{"compound": "chromium gallium carbide MAX phase", "system": "[0001] axis strained uniaxially by +1%", "method": "TM", "volume [Å³ per atom]": 10.8}
{"compound": "Mn4FeRu3Ni4Ga4", "space_group": "P-43m, No. 215", "method": "AM05", "net moment [μB per atom]": 1.01}
{"compound": "BaSrSe2O8", "space_group": "P-3m1", "method": "SevenNet-0 (machine-learned potential)", "lowest optical phonon at the zone centre (negative if imaginary) [cm⁻¹]": -41.19}
{"compound": "Cu3AgCd2Si2O4Te4", "space_group": "C2, No. 5", "method": "r2SCAN+D4", "remark": "doubtful: it includes the strain energy of another functional's geometry", "energy of formation [eV per atom]": -0.76}